DFT results

compound  symmetry  experiment  method  shear modulus [GPa]  Young's modulus [GPa]  Poisson ratio  density [g/cm³]  hydrostatic bulk modulus [GPa]  universal anisotropy index
Pt2Te  P6_3/mmc, no. 194  -  r²SCAN  46.7  128  0.37  14.6  163  0.25
Sc4P3Te  P6_3/mmc, no. 194  -  r²SCAN  64.3  157  0.22  4.10  93.1  0.11
Ba2ZnSn  P2_1/m, no. 11  -  r²SCAN  14.0  35.1  0.26  4.97  23.8  0.57
CaIrZnIn  C2/m  -  r²SCAN  25.9  68.5  0.32  8.19  61.5  1.4
Ca2WMoO6  C2/m  -  r²SCAN+U  60.3  162  0.34  6.17  173  2.4
Sc3Au2Zn  P4/mmm, no. 123  -  r²SCAN  44.1  116  0.31  8.62  102  0.79
SbF3 (Swarts reagent)  Pnma, no. 62  SbF3 (orthorhombic, Ama2): density 4.379 g/cm³ (294 K)  r²SCAN+rVV10  13.2  33.0  0.25  4.87  20.7  0.39
La8CuAl2  C2/m  -  r²SCAN  14.9  39.3  0.32  6.03  34.8  1.4
SrY2F8  P4/mmm, no. 123  -  r²SCAN  40.2  102  0.27  4.09  70.4  0.37
PtTi4S8  C2/m, no. 12  -  r²SCAN  37.8  96.8  0.28  4.52  72.8  1.2
Ba3Al5  P6_3/mmc, no. 194  -  r²SCAN  21.0  52.8  0.26  3.87  36.0  0.72
Er2Al3Ge4  Cmce  -  r²SCAN  45.0  115  0.27  6.90  82.7  0.31
Ca3Cu2  Cmc21  -  r²SCAN+rVV10  14.4  37.3  0.29  3.01  29.6  0.35
YNi4P2  P42/mnm  -  r²SCAN  84.9  220  0.30  7.19  182  0.18
Y3Pd3Al  Cmcm, no. 63  -  r²SCAN  25.7  70.6  0.37  6.74  92.2  0.73
Ca7RhN6  Ibam  -  r²SCAN  48.9  124  0.27  3.46  87.7  0.33